Q: What does r2SCAN give for ZrSe₂ (zirconium diselenide) [P2₁/m, #11]?
A: The effective mass of electrons at an angle of 4° to the crystallographic c axis is 0.18 m_0, the electron effective mass along [010] is 1.4 m_0 and the CB effective mass me* at 4° from the a* direction is 1.7 m_0.

Task: estimate the r²SCAN+U+rVV10 result for (NH4)2CrF5·6H2O [P-3c1].
Answer: CBM effective mass 32.00 m_0